Formula, Symmetry, Case, Method, Remark, Result
trigonal Y-Lu-Zr compound YLuZr, P3m1, -, PBEsol, -, density of states within about 0.2 eV of the Fermi level 1.308 states/eV per atom; mean Fermi velocity 2.742 10⁵ m/s; shear modulus (Hill average) 28.65 GPa; Young's modulus (Hill average) 73.39 GPa; elastic constant C11 103.2 GPa; elastic constant C12 41.55 GPa
trigonal CaIrRhO₆ (calcium iridium rhodium oxide), P312, lattice fixed to that of BaIrRhO₆, PBEsol, without LO-TO splitting, highest zone-center phonon frequency 618 cm⁻¹